DFT results

According to r2SCAN, P_i migration in cubic BAs in F-43m (path: the lowest for long-range travel, charge +1) (remark: a rival form or path lies close; not checked against measurements) has a migration barrier at a hydrostatic volumetric strain of -1.5% of 1.373 eV, a migration barrier at a hydrostatic volumetric strain of +1.5% of 1.509 eV, a lowest migration barrier over all orientations under +2% biaxial strain in the (001) plane of 1.689 eV, an E_m under [110] uniaxial stress at -1% strain (most favourable orientation) of 1.414 eV and an E_m under [110] uniaxial stress at +1% strain (most favourable orientation) of 1.404 eV.